Computed values

## WMo₂Si₆ (tungsten molybdenum silicide) (C222), +1.6% uniaxial strain along [010], other dimensions held
DFT-PBEsol results
strain energy Es: 4.304 meV per atom
axial stress under uniaxial loading (tensile positive): 6.492 GPa